Computed values

| formula | space group | case | theory | remark | substitution energy [eV] |
|---|---|---|---|---|---|
| Mg5IrPd4 | P4/mmm, no. 123 | Ni substituting for Ir, 1/4 substitution | r2SCAN | - | 0.45 |
| Ti4PdS8 | C2/m, no. 12 | Cl substituting for S (site 1 of 3), 1/16 substitution | PBEsol | - | -0.31 |
| ZrAgZn2 | Fm-3m, no. 225 | Mg substituting for Zn, 1/16 substitution | PET-OMAD-S (machine-learned potential) | - | 0.59 |
| In2Si2O7 | Fd-3m | Zn substituting for In, 1 in 8 | PBEsol | - | 1.61 |
| BaV2O6 | C2/m, no. 12 | N substituting for O (site 2 of 3), 1/36 substitution | HSE06 | doubtful: it includes the strain energy of another functional's geometry | 4.72 |
| CaCu2P2 | I4/mmm | Cl substituting for P, 1 in 18 | PBEsol | - | 0.19 |
| La2CuSi2 | C2/m, no. 12 | Ga substituting for Si (3-fold site), 1/12 substitution | r2SCAN | - | 0.41 |
| MoAl12 | Im-3, no. 204 | Be substituting for Al, 1/48 substitution | r²SCAN+SOC | doubtful | 0.89 |
| Hg2Zn2SeTe3 | R3m | As substituting for Se, 1 in 4 | r2SCAN | - | 1.36 |
| Cs2PdH2 | I4/mmm, no. 139 | Ba substituting for Cs, 1/10 substitution | LDA | doubtful: it includes the strain energy of another functional's geometry | -0.65 |
| CaAg5F8 | I-4, no. 82 | Au substituting for Ag (4-fold site), 1/10 substitution | MACE-MPA-0 (machine-learned potential) | - | 1.01 |
| Ga2B3P5 | Imm2, no. 44 | S substituting for P (next to 1 B), 1/15 substitution | HSE06 | - | 0.66 |